DFT results

We ran HSE06 ΔSCF on r2SCAN+rVV10 geometries on a C atom (bonded to H and 2 C; one of 5 alike) of intact adsorbed PhSH on dehydrated a-SiO$_2$ (strained, exposed Si sites, 1.4 free OH nm⁻²) (surface coverage 0.69 nm⁻²) (remark: not checked against measurements; one small patch, and a learned potential made the glass; the surface is metastable, as it has a lower form) and found that its core-level C 1s binding-energy shift (relative to C bonded to H and 2 C in gaseous PhSH, 1.39 and 1.39 Å from its heavy neighbours) is 0.40 eV.